Simulation summary

| formula | symmetry | functional | remark | energy barrier for dissociating gaseous H2O on the surface (r²SCAN) [eV] |
|---|---|---|---|---|
| orthorhombic Pt3Si(011) surface | - | DFT-r2SCAN | on (011), with the saddle 0.04 eV below the gas | 0.00 |
| orthorhombic Hf2Cu2Ga3(112) surface | Cmcm | DFT-r2SCAN | on (112), with the saddle 0.55 eV below the gas | 0.00 |
| monoclinic La3Mg3Ru2(100) surface | C2/m | DFT-r2SCAN | on the Mg side of (100), with the saddle 0.57 eV below the gas | 0.00 |
| hexagonal Sc10In3Te3(0001) surface | P-62m | DFT-r2SCAN | on the Sc side of (0001), with the saddle 0.64 eV below the gas | 0.00 |